Computed values

Within PBEsol, the (010) surface of CaLaCuTe3 in P21/m (8.6 Å film) is found to have an E_vac − E_VBM of 4.63 eV.
A two-dimensional crystal of ZnMoO4 was studied in HISS, where its E_vac − E_VBM equals 9.47 eV.
Neutral antisite Cl on the Br sublattice in a sheet of ZrBrCl (36-atom cell) was studied in HSE06 (remark: doubtful), where its E_vac − E_VBM equals 4.34 eV.
Within r2SCAN+D3(BJ)-ATM, the RbAu2PSe4(010) surface in No. 23 (12.0 Å film) is found to have an E_vac − E_VBM of 5.31 eV.